{"formula": "GaP", "case": "Rh-on-Ga substitution (Rh_Ga)", "xc": "r2SCAN meta-GGA", "net atomic charge of Rh from Bader analysis, defect charge state +2 [e]": 0.03, "net atomic charge of Rh from Bader analysis, defect charge state +1 [e]": 0.03, "net atomic charge of Rh from Bader analysis, defect charge state 0 [e]": -0.03}